Calculated properties

At the r2SCAN+rVV10 level, Pb2SSe [P4/nmm] shows a hole effective mass mh* harmonically averaged over directions of 0.135 m_0.
According to r2SCAN+D3(BJ), Mo4SSeTe6 [Pm] (+1% uniaxial strain along [010], other dimensions held) has a hole effective mass mh* harmonically averaged over directions of 1.276 m_0, a strain energy per atom of 0.928 meV/atom and a uniaxial stress σ (positive in tension) of 1.399 GPa.
At the BLYP+D3 level, GaInAl₂O₆ [R3] (at 4 GPa) (remark: doubtful) shows a hole effective mass mh* harmonically averaged over directions of 2.136 m_0.
According to PBEsol, Sc3InGa2N6 [Cm] (-1.5% biaxial strain in the (001) plane) has a hole effective mass mh* harmonically averaged over directions of 0.653 m_0, a strain energy per atom of 4.978 meV/atom and an average in-plane stress (tensile positive) of -5.120 GPa.
According to PBEsol, ZrLi₄CO₆ [C2] (remark: doubtful) has a hole effective mass mh* harmonically averaged over directions of 2.154 m_0.
According to PBE+D3(BJ), NbLuP₂I₂ [Pm] (+4.5% biaxial strain in the (100) plane, other dimensions held) (remark: doubtful) has a hole effective mass mh* harmonically averaged over directions of 2.014 m_0.
At the PBEsol level, TaSbO₅ [Amm2] shows a hole effective mass mh* harmonically averaged over directions of 1.976 m_0.
According to r2SCAN+rVV10, Pb₄SSe₃ [Pmm2] (started as Pmm2) (remark: doubtful) has a hole effective mass mh* harmonically averaged over directions of 0.134 m_0.
According to PBEsol, ScInO₃ [R32] (remark: doubtful) has a hole effective mass mh* harmonically averaged over directions of 1.391 m_0.
According to r²SCAN, Ti₂SnSrO₆ [Fm3̄m] (remark: doubtful) has a hole effective mass mh* harmonically averaged over directions of 0.742 m_0.
At the WC level, wurtzite GaP [P63mc] (+0.5% uniaxial strain along [1-100]) shows a hole effective mass mh* harmonically averaged over directions of 0.267 m_0. Measurements on unstrained GaP (F-43m) find a hole mass of 0.5 m_e (mean value).
At the PBE level, Zr₂HfSiO₈ [Pmm2] shows a hole effective mass mh* harmonically averaged over directions of 1.454 m_0.
At the PBE level, Al₃Ga₂As₅ [I4̄m2] shows a hole effective mass mh* harmonically averaged over directions of 0.157 m_0.
According to rSCAN, Ba2ScTaO6 [Pmm2] (-3% uniaxial strain along [100]) (remark: doubtful) has a hole effective mass mh* harmonically averaged over directions of 1.642 m_0.
According to PBEsol, Zr₂PbBaO₆ [I4mm] (+1.6% biaxial strain in the (001) plane) (remark: doubtful) has a hole effective mass mh* harmonically averaged over directions of 1.506 m_0.
At the PBEsol level, scheelite-type hafnium germanate (+3% biaxial strain in the (001) plane, other dimensions held) (remark: doubtful) shows a hole effective mass mh* harmonically averaged over directions of 0.858 m_0 and a strain energy per atom of 31.68 meV/atom.
At the WC level, AlGaBN₃ [C222₁] (remark: doubtful) shows a hole effective mass mh* harmonically averaged over directions of 0.968 m_0.
At the PBEsol level, Zn₃HgTe₄ [P3m1] (-1.5% biaxial strain in the (11-20) plane) shows a hole effective mass mh* harmonically averaged over directions of 0.150 m_0, a strain energy per atom of 3.981 meV/atom and an average in-plane stress (tensile positive) of -1.254 GPa.
At the PBE level, InGaN2 [P-4m2] (remark: doubtful: the gap is so narrow that the bands may be inverted) shows a hole effective mass mh* harmonically averaged over directions of 0.083 m_0.
According to PBE, Hf₂SrBaO₆ [Cmmm] (remark: doubtful) has a hole effective mass mh* harmonically averaged over directions of 1.262 m_0.
At the LDA level, CdCaF₄ [P4/mmm] (+1.6% biaxial strain in the (100) plane) shows a hole effective mass mh* harmonically averaged over directions of 1.926 m_0, a strain energy per atom of 3.256 meV/atom and an average in-plane stress (tensile positive) of 2.450 GPa.
At the LDA level, Ba3ZrTi2O9 [Pmm2] (+2.4% biaxial strain in the (001) plane) (remark: doubtful) shows a hole effective mass mh* harmonically averaged over directions of 1.248 m_0.
According to PBE+D3(BJ), LiSbO2 [R-3m] has a hole effective mass mh* harmonically averaged over directions of 1.099 m_0, a G_VRH of 28.10 GPa, a Hill-averaged Young's modulus of 75.31 GPa, a C11 of 148.9 GPa and a C12 of 71.81 GPa.
According to PBE, Al₄In₃P₅As₂ [Cm] (+3.6% shear strain between [001] and [010]) (remark: doubtful) has a hole effective mass mh* harmonically averaged over directions of 0.258 m_0.
According to RPBE, PbTiO₃ (lead(II) titanate) [Pm3̄m] (on the lattice of PbZrO3) (remark: doubtful) has a hole effective mass mh* harmonically averaged over directions of 1.906 m_0.
According to PBE, CuAlS₂ (copper aluminium disulphide) [I4̄2d] (on the lattice of CuAlSe2) has a hole effective mass mh* harmonically averaged over directions of 0.738 m_0. Measurements on unstrained CuAlS2 (I-42d) find a hole mass of 1.1 m_e (single crystal, heavy holes, topmost valence band V1, from exciton translation mass 1.0-1.3, exciton reflectivity analysis).
According to r2SCAN+rVV10, SnSr₂GeF₈ [P4mm] (on the lattice of Ba2SnGeF8) has a hole effective mass mh* harmonically averaged over directions of 3.370 m_0.
At the SCAN level, TiAl₂CaO₆ [P4/mmm] shows a hole effective mass mh* harmonically averaged over directions of 0.634 m_0.
At the GLLB-SC level, CdMg2ZnS3Se [Cm] shows a hole effective mass mh* harmonically averaged over directions of 0.618 m_0.
At the PBEsol level, YLuO3 [R3c] (-1.5% uniaxial strain along [11-20]) (remark: doubtful) shows a hole effective mass mh* harmonically averaged over directions of 2.623 m_0.
At the mBJ level, Mg4Zn3O7 [R3m] shows a hole effective mass mh* harmonically averaged over directions of 1.617 m_0.
According to revPBE, KY3S3TeSe [P-6] has a hole effective mass mh* harmonically averaged over directions of 0.773 m_0.